DFT results

[PET-OMat-S+D3(BJ) (machine-learned potential)] MgTe (Fm-3m): direction-averaged lattice contribution to the thermal conductivity at 300 K = 6.791 W m-1 K-1, mean phonon thermal conductivity κ_ph at 300 K, excluding phonon-isotope scattering = 6.973 W m-1 K-1
[r2SCAN] P2S2Se (Immm): density of states N(E) averaged over approximately E_F ± 0.4 eV = 0.305 states/eV per atom
[r2SCAN] LiZrPtGa (F-43m), +1.5% biaxial strain in the (001) plane: cell volume per atom = 15.9 A^3/atom
[HSE06] vacancy-ordered double perovskite Cs2GeCl6 (Fm-3m): theoretical smallest direct gap = 3.788 eV
[r2SCAN] Al2TaNbO8 (Immm): cell volume per atom = 10.3 A^3/atom
[HSE06] YBiO4 (C2/c): theoretical energy gap = 2.48 eV
[r2SCAN] Al5P3BiSb (R3m), under +1.8% shear between [1-100] and [0001]: density of states N(E) averaged over approximately E_F ± 0.2 eV = 0.048 states/eV per atom, energy relative to the unstrained structure = 0.792 meV/atom, stress in shear = 0.581 GPa
[optB88-vdW] 1T-SnSe2 (P-3m1): wavenumber of the lowest-lying optical phonon at the Brillouin zone centre (negative if imaginary) = 116.6 1/cm
[HSE06+BSE] K3ClBr2 (P-3m1), at 1 GPa: 589 nm refractive index with excitonic contributions included = 1.786
[r²SCAN-L] InSb3STe5 (Cm): average electron effective mass = 0.25 m₀
[OFR2] TiRuRh2 (P4/mmm): cell volume per atom = 13.8 A^3/atom
[PET-OMat-S (machine-learned potential)] CoTaO3 (R-3), on the lattice of CoVO3: wavenumber of the lowest-lying optical phonon at the Brillouin zone centre (negative if imaginary) = 124.9 1/cm
[HSE06] MnAgZnIn (P4mm), uniaxial [110] strain of -2.25% (remark: doubtful: it relaxed to a cell whose proportions differ from the given one's by over 8%): theoretical energy gap = 0.00 eV
[PBEsol] Rb2PbZnF6 (Fm-3m), at 7.5 GPa (remark: without LO-TO splitting): ω_max(Γ) = 558 1/cm
[r2SCAN] MgLa3Y2 (P4/mmm), +1.5% axial strain along [110] at fixed cross-section (remark: doubtful: it relaxed to a cell whose proportions differ from the given one's by over 8%): density of states N(E) averaged over approximately E_F ± 0.2 eV = 1.423 states/eV per atom, energy relative to the unstrained structure = 1.175 meV/atom, uniaxial tensile stress (negative in compression) = 0.756 GPa
[r²SCAN+D3(BJ)] Te4As3PSe2 (Cm): theoretical energy gap = 0.54 eV
[PBEsol] chalcopyrite AgAlS2 (I-42d), uniaxial [001] strain of -2%: static ε_r = 8.3
[LDA] Ba3MgO (Pm-3m): isotropic Poisson ratio (VRH) = 0.336, longitudinal wave speed c_L in a polycrystal = 3.401 km/s, speed of sound (shear waves, polycrystal) = 1.691 km/s, Θ_D (elastic) = 178.6 K
[PBEsol] Ta3In (Cmmm): cell volume per atom = 18.4 A^3/atom
[HSE06] RbBeSb (P-6m2): theoretical smallest direct gap = 1.542 eV, m_h* (harmonic average over directions) = 0.301 m₀
[r2SCAN] DyAu3Ga2 (P6/mmm) (remark: doubtful): formation energy = -0.46 eV per atom
[r2SCAN] Ti2AlSn (I-4m2): basal-plane ρλ = 13.93 10⁻¹⁶ Ω m², ρλ product along [001] = 16.65 10⁻¹⁶ Ω m²
[r2SCAN] V2MnRu3 (P4/mmm) (remark: not the ground state): net spin moment = 0.77 Bohr magnetons per atom
[HSE06] In2GaSbAs2 (I-4m2) (remark: doubtful: the gap is so narrow that the bands may be inverted): m_h* (harmonic average over directions) = 0.046 m₀
[r2SCAN] GaAl3PSb3 (Cm): wavenumber of the lowest-lying optical phonon at the Brillouin zone centre (negative if imaginary) = 53.57 1/cm
[MACE-MPA-0 (machine-learned potential)] SrGa2O4 (Fd-3m): Hill-averaged shear modulus G_H = 28.90 GPa, E_VRH = 80.38 GPa, C11 = 133.1 GPa, C12 = 117.2 GPa, C44 = 63.09 GPa, isotropic Poisson ratio (VRH) = 0.391
[HSE06] Ni3Sn (P63/mmc), -0.8% biaxial strain in the (0001) plane: density of states N(E) averaged over approximately E_F ± 0.2 eV = 0.313 states/eV per atom, energy relative to the unstrained structure = 1.790 meV/atom, average in-plane stress (tensile positive) = -2.946 GPa
[PBEsol+DMFT] Ta5V (Cmmm): maximum long-time d-shell magnetic moment in the paramagnetic phase = 0.534 μ_B, largest instantaneous d-shell magnetic moment = 1.936 μ_B, quasiparticle mass renormalization = 1.133
[r²SCAN+rVV10] Mg2Zn2HfSnO8 (C2/m): average electron effective mass = 0.32 m₀
[HSE06] MgTlAs (P4/nmm): theoretical smallest direct gap = 0.963 eV
[r2SCAN] BaIn2TeSe3 (C2) (remark: doubtful): m_h* (harmonic average over directions) = 0.936 m₀
[HSE06] Sn7Ge (I-42m): cell volume per atom = 26.3 A^3/atom